Computed values

DFT-r2SCAN gives TaNi9Ge2 in P4/mmm a mean atoms-in-molecules (AIM) basin volume for Ta of 12.1 Å³, a mean atoms-in-molecules (AIM) basin volume for Ni of 11.0 Å³ and a mean atoms-in-molecules (AIM) basin volume for Ge of 12.7 Å³.
DFT-r2SCAN gives Mg2AgGa in P4/mmm an absorptive part ε_2 of the interband dielectric function averaged from 800 to 2500 nm of 47.